Computed values

When VW<sub>2</sub> (I4/mmm, #139) is calculated with r²SCAN, the avg. Bader charge (V) is 0.78 e and the avg. Bader charge (W) is -0.39 e.
When Ta5Ge (Cmmm) is calculated with r²SCAN, the avg. Bader charge (Ta) is 0.22 e and the avg. Bader charge (Ge) is -1.09 e.
We ran r²SCAN on YRh2In (P4/mmm) and found that its avg. Bader charge (Y) is 1.64 e, its avg. Bader charge (Rh) is -0.98 e and its avg. Bader charge (In) is 0.32 e.
We ran r2SCAN+rVV10 on SrSn<sub>3</sub>I<sub>8</sub> (R-3m, #166) and found that its avg. Bader charge (Sr) is 1.52 e, its avg. Bader charge (Sn) is 0.97 e and its avg. Bader charge (I) is -0.55 e.
We ran r²SCAN on In5Ga7 (P1) and found that its avg. Bader charge (In) is 0.18 e and its avg. Bader charge (Ga) is -0.13 e.
We ran r²SCAN on Mg6RhIn (R-3m) and found that its avg. Bader charge (Mg) is 1.39 e, its avg. Bader charge (Rh) is -5.25 e and its avg. Bader charge (In) is -3.08 e.
When Li6CoCl8 (Fm-3m) is calculated with r2SCAN+U, the avg. Bader charge (Li) is 0.91 e, the avg. Bader charge (Co) is 1.27 e and the avg. Bader charge (Cl) is -0.84 e.
When Th4SiPTe2 (P2/m) is calculated with r2SCAN+rVV10, the avg. Bader charge (Th) is 1.68 e, the avg. Bader charge (Si) is -2.03 e, the avg. Bader charge (P) is -2.05 e and the avg. Bader charge (Te) is -1.32 e.
When Ca2ZrNbN4 (P2/m) is calculated with r²SCAN, the avg. Bader charge (Ca) is 1.39 e, the avg. Bader charge (Zr) is 2.25 e, the avg. Bader charge (Nb) is 2.22 e and the avg. Bader charge (N) is -1.81 e.
We ran r2SCAN+rVV10 on Rb<sub>6</sub>AuH<sub>2</sub>Cl<sub>3</sub> (C2/m, #12) and found that its avg. Bader charge (Rb) is 0.82 e, its avg. Bader charge (Au) is -0.78 e, its avg. Bader charge (H) is -0.78 e and its avg. Bader charge (Cl) is -0.85 e.
When Ti<sub>4</sub>Fe (I4/mmm, #139) is calculated with r²SCAN, the avg. Bader charge (Ti) is 0.39 e and the avg. Bader charge (Fe) is -1.57 e.
We ran r²SCAN on La<sub>3</sub>Ir<sub>2</sub>Sn<sub>7</sub> (Cmmm, #65) and found that its avg. Bader charge (La) is 1.47 e, its avg. Bader charge (Ir) is -1.49 e and its avg. Bader charge (Sn) is -0.21 e.
We ran r²SCAN on NiSc<sub>6</sub>Se<sub>5</sub> (C2/m, #12) and found that its avg. Bader charge (Ni) is -2.43 e, its avg. Bader charge (Sc) is 1.60 e and its avg. Bader charge (Se) is -1.43 e.
We ran r2SCAN+rVV10 on CsAmTe<sub>4</sub> (P4/nbm, #125) and found that its avg. Bader charge (Cs) is 0.77 e, its avg. Bader charge (Am) is 1.45 e and its avg. Bader charge (Te) is -0.56 e.
We ran r²SCAN on ordered La<sub>3</sub>In<sub>0.75</sub>Ga<sub>0.25</sub> (P4/mmm, #123) and found that its avg. Bader charge (La) is 0.57 e, its avg. Bader charge (In) is -1.72 e and its avg. Bader charge (Ga) is -1.68 e.
When Sr<sub>4</sub>Ca<sub>3</sub> (Immm, #71) is calculated with r²SCAN, the avg. Bader charge (Sr) is 0.61 e and the avg. Bader charge (Ca) is -0.81 e.
We ran r²SCAN on CaNi<sub>4</sub>Sb<sub>12</sub> (Im-3, #204) and found that its avg. Bader charge (Ca) is 1.40 e, its avg. Bader charge (Ni) is -0.24 e and its avg. Bader charge (Sb) is -0.04 e.
We ran r²SCAN on AcNpO4(OH)2 (P-1) and found that its avg. Bader charge (Ac) is 2.43 e, its avg. Bader charge (Np) is 2.96 e, its avg. Bader charge (O) is -1.10 e and its avg. Bader charge (H) is 0.61 e.
We ran r²SCAN on NiCu<sub>3</sub> (Imm2, #44) and found that its avg. Bader charge (Ni) is -0.08 e and its avg. Bader charge (Cu) is 0.03 e.
We ran r²SCAN on Ca<sub>2</sub>Al (C2/m, #12) and found that its avg. Bader charge (Ca) is 0.90 e and its avg. Bader charge (Al) is -1.80 e.
When Ca<sub>2</sub>Cu<sub>5</sub>Al<sub>5</sub> (Pmmm, #47) is calculated with r²SCAN, the avg. Bader charge (Ca) is 1.36 e, the avg. Bader charge (Cu) is -1.24 e and the avg. Bader charge (Al) is 0.70 e.
When CaLa5Mg6 (Cmmm) is calculated with r²SCAN, the avg. Bader charge (Ca) is 1.21 e, the avg. Bader charge (La) is 0.63 e and the avg. Bader charge (Mg) is -0.73 e.
When RbLiCd<sub>3</sub>O<sub>4</sub> (Cm, #8) is calculated with r²SCAN, the avg. Bader charge (Rb) is 0.82 e, the avg. Bader charge (Li) is 0.89 e, the avg. Bader charge (Cd) is 1.15 e and the avg. Bader charge (O) is -1.29 e.
When K2Co3AcF12 (R-3) is calculated with r2SCAN+U, the avg. Bader charge (K) is 0.92 e, the avg. Bader charge (Co) is 1.71 e, the avg. Bader charge (Ac) is 2.50 e and the avg. Bader charge (F) is -0.79 e.